{"formula": "titanium cobalt silicide TiCo6Si6", "sg": "P6/mmm", "case": "(10-11) face, 3.6 Å thick", "xc": "DFT (r2SCAN)", "surface energy [J m⁻²]": 2.01}
{"formula": "TiVCrMn", "sg": "F-43m", "case": "(110) surface, 8.2 Å film", "xc": "DFT (LDA)", "remark": "doubtful: it includes the strain energy of another functional's geometry", "surface energy [J m⁻²]": 3.05}
{"formula": "ScZr2Au6", "sg": "C2/m", "case": "(100) surface, 8.6 Å film", "xc": "HSE12s", "remark": "doubtful: it includes the strain energy of another functional's geometry", "surface energy [J m⁻²]": 1.82}
{"formula": "gold silver germanide Au6Ag2Ge", "sg": "Cmmm", "case": "(010) face, 7.0 Å thick", "xc": "DFT (r2SCAN)", "surface energy [J m⁻²]": 0.99}
{"formula": "KPtF6", "sg": "R-3", "case": "(11-20) surface, 3.7 Å film", "xc": "DFT-PBEsol", "surface energy [J m⁻²]": 0.09}
{"formula": "vanadium aluminum nitride V2AlN", "sg": "P63/mmc", "case": "(11-20) face, 4.3 Å thick", "xc": "DFT-PBEsol", "surface energy [J m⁻²]": 2.55}
{"formula": "La6Ag5Al intermetallic", "sg": "Cmmm", "case": "(010) face, 8.0 Å thick", "xc": "optPBE-vdW", "remark": "doubtful: it includes the strain energy of another functional's geometry", "surface energy [J m⁻²]": 0.83}
{"formula": "Sc5S6", "sg": "C2/m", "case": "(010) surface, 16.3 Å film", "xc": "DFT (r2SCAN)", "surface energy [J m⁻²]": 1.55}
{"formula": "MgAu3Zn4 intermetallic", "sg": "C2/m", "case": "(010) face, 9.1 Å thick", "xc": "r²SCAN+SOC", "remark": "doubtful: it includes the strain energy of another functional's geometry", "surface energy [J m⁻²]": 1.18}
{"formula": "VRu3 intermetallic", "sg": "P63/mmc", "case": "(10-10) face, 14.0 Å thick", "xc": "r²SCAN+SOC", "surface energy [J m⁻²]": 2.54}
{"formula": "FeCo2Ni2 intermetallic", "sg": "I4mm", "case": "(110) face, 7.0 Å thick", "xc": "DFT (r2SCAN)", "surface energy [J m⁻²]": 2.50}
{"formula": "WRu3 intermetallic", "sg": "I4/mmm", "case": "(100) face, 3.8 Å thick", "xc": "optB88-vdW", "remark": "doubtful: it includes the strain energy of another functional's geometry", "surface energy [J m⁻²]": 3.24}
{"formula": "scandium gallium aluminum nitride Sc2Ga3AlN6", "sg": "Cmmm", "case": "(010) face, 12.8 Å thick", "xc": "DFT (r2SCAN)", "surface energy [J m⁻²]": 0.91}
{"formula": "Bi", "sg": "P63/mmc", "case": "(10-11) surface, 7.7 Å film", "xc": "GAM", "surface energy [J m⁻²]": 0.38, "observed": "Bi (phase not stated): mean surface energy = 0.5 J/m² (513 K)"}
{"formula": "(11-20)-oriented CaLaAsSe surface", "sg": "R3m", "case": "12.8 Å thick", "xc": "BEEF-vdW", "remark": "doubtful: it includes the strain energy of another functional's geometry", "surface energy [J m⁻²]": 0.97}
{"formula": "AuAgIn intermetallic", "sg": "I4mm", "case": "(100) face, 10.7 Å thick", "xc": "HISS+SOC", "remark": "doubtful: it includes the strain energy of another functional's geometry", "surface energy [J m⁻²]": 0.82}
{"formula": "(111)-oriented L1₂-ordered Pd3Ag surface", "case": "9.0 Å thick", "xc": "vdW-DF-cx", "remark": "doubtful: it includes the strain energy of another functional's geometry", "surface energy [J m⁻²]": 1.72}
{"formula": "barium nickel gold phosphide BaNiAuP", "sg": "P4/nmm", "case": "(100) face, 5.8 Å thick", "xc": "hybrid DFT (HSE06)", "remark": "doubtful: it includes the strain energy of another functional's geometry", "surface energy [J m⁻²]": 0.76}
{"formula": "silver copper aluminum selenide AgCuAl2Se4", "sg": "I-42m", "case": "(100) face, 8.4 Å thick", "xc": "DFT (r2SCAN)", "surface energy [J m⁻²]": 0.99}
{"formula": "Fe2CoPt3 intermetallic", "sg": "P2/m", "case": "(001) face, 13.0 Å thick", "xc": "r²SCAN+rVV10", "remark": "doubtful: it includes the strain energy of another functional's geometry", "surface energy [J m⁻²]": 2.29}
{"formula": "strontium yttrium copper sulfide SrYCuS3", "sg": "P21/m", "case": "(010) face, 5.8 Å thick", "xc": "HISS", "remark": "doubtful: it includes the strain energy of another functional's geometry", "surface energy [J m⁻²]": 0.98}
{"formula": "CaLa4N4", "sg": "I4/m", "case": "(001) surface, 10.5 Å film", "xc": "SG4", "remark": "doubtful: it includes the strain energy of another functional's geometry", "surface energy [J m⁻²]": 0.53}
{"formula": "titanium zinc antimonide Ti5ZnSb2", "sg": "I4/mcm", "case": "(101) face, 9.2 Å thick", "xc": "DFT (LDA)", "remark": "doubtful: it includes the strain energy of another functional's geometry", "surface energy [J m⁻²]": 1.95}
{"formula": "(110)-oriented CrB-type YGe surface", "case": "11.8 Å thick", "xc": "DFT-PBEsol", "surface energy [J m⁻²]": 1.69}